Computed values

| Formula | Symmetry | Method | Remark | E_f [eV per atom] |
|---|---|---|---|---|
| Cr6MoO12 | R-3 | PBE+U | - | -2.16 |
| FePtAuNi | Pmmm | GGA-PBE | not the ground state | -0.03 |
| Pb2MgS2Se | P3m1 | PET-OMAD-S (machine-learned potential) | - | -0.79 |
| Ca2ZrTiO6 | Fm-3m | vdW-DF | - | -3.41 |